DFT results

Mn2FeAl (Fm-3m) by TM (remark: not the ground state) → magnetic moment 1.8 μB per atom
RbFeF6 (R-3m), spins parallel by r2SCANh → magnetic moment 0.4 μB per atom
tetragonal Mn1 Ni7 (I4/mmm), on the lattice of MnFe7 by OFR2 → magnetic moment 0.9 μB per atom
Cs2ReF6 (P-3m1), +0.75% biaxial strain in the (0001) plane by HSE06 → magnetic moment 0.3 μB per atom
hexagonal Co6 Ge1 Ni1 (P$\bar{6}$m2), -0.75% biaxial strain in the (0001) plane by LDA → magnetic moment 1.1 μB per atom
monoclinic Mn1 Ni1 O7 V2 (C2), -4.5% uniaxial strain along [001] by PBEsol (remark: not the ground state) → magnetic moment 0.6 μB per atom
Fe2Pt3Al (Cmmm), spins ferromagnetic by MS0 → magnetic moment 1.1 μB per atom
tetragonal Co4 Pd1 Si5 (P4/m) by HSE06 → magnetic moment 0.3 μB per atom
tetragonal Fe1 Si5 (I4/mcm), on the lattice of FeGa5 by r²SCAN → magnetic moment 0.3 μB per atom
orthorhombic Co2 Fe3 Mn1 Pt4 (Pmm2) by HSE06 → magnetic moment 2.0 μB per atom
monoclinic Ca2 Cu1 O6 W1 (C2/m) by r²SCAN → magnetic moment 0.1 μB per atom
monoclinic Ag1 Br6 K2 Mn1 (C2/m), spins alternating (001) planes by PBEsol → magnetic moment 0.0 μB per atom
Mn3FeGe2F12 (C2), on the lattice of Mn3FeSn2F12 by HSE06 → magnetic moment 1.1 μB per atom
hexagonal Mn$_{3}$Ge, +1.5% uniaxial strain along [0001], other dimensions held by PBEsol → magnetic moment 1.1 μB per atom; vs experimental value: unstrained Mn3Ge (D0_22, I4/mmm): saturation moment per atom = 0.23 μB (298 K, composition Mn3.4Ge)
monoclinic Fe1 O5 Te1 V2 (Cm) by vdW-DF2 → magnetic moment 0.4 μB per atom
orthorhombic Cd1 Ni3 (Pmm2), on the lattice of Ni3Ag by PBEsol → magnetic moment 0.2 μB per atom
cubic Co2 Pu1 (Fd$\bar{3}$m) by mBEEF (remark: doubtful) → magnetic moment 1.0 μB per atom
cubic H6 Mn1 Na1 Pb1 (F$\bar{4}$3m) by r²SCAN → magnetic moment 0.2 μB per atom
orthorhombic Mn1 Sb4 (Fmmm) by r²SCAN → magnetic moment 0.0 μB per atom
rhombohedral Mn1 O6 Sc2 Zr1 (R3) by r2SCANh → magnetic moment 0.5 μB per atom
rhombohedral Mn1 S2 Te1 (R$\bar{3}$m) by LDA → magnetic moment 0.5 μB per atom
NiGaSi2O6 (R3), R3 order with 100% unlike pairs by PBEsol → magnetic moment 0.1 μB per atom
trigonal Fe5 Si1 (P$\bar{3}$m1), +0.5% biaxial strain in the (0001) plane by LDA → magnetic moment 1.5 μB per atom
monoclinic Bi1 Mn2 Na3 O6 (C2) by DD-r2SCANH → magnetic moment 0.0 μB per atom
tetragonal Cu8 Ni2 Rh1 Ru1 (I4/mmm) by r²SCAN (remark: doubtful) → magnetic moment 0.2 μB per atom
orthorhombic Mg1 O4 V2 (Cmcm), spins ferromagnetic by BEEF-vdW → magnetic moment 0.5 μB per atom
tetragonal Al1 Eu2 Zn7 (P$\bar{4}$m2), -1% uniaxial strain along [110] by PBEsol → magnetic moment 1.4 μB per atom
PuCo3 (R-3m), +1.5% biaxial strain in the (0001) plane by PBEsol+SOC (remark: doubtful) → magnetic moment 0.3 μB per atom
FeCo9Pt2 (P3m1), +3% biaxial strain in the (11-20) plane, other dimensions held by HSE06 (remark: doubtful: the cells may be in different spin or electronic states, so their differences needn't come from the stated change) → magnetic moment 1.8 μB per atom
monoclinic Np1 Si2 (C2/c) by rVV10 → magnetic moment 0.0 μB per atom
Co2PdNi2 (C2/m) by PBEsol → magnetic moment 1.0 μB per atom
cubic Fe6 In2 N1 (Fm$\bar{3}$m) by v2-sregTM → magnetic moment 1.3 μB per atom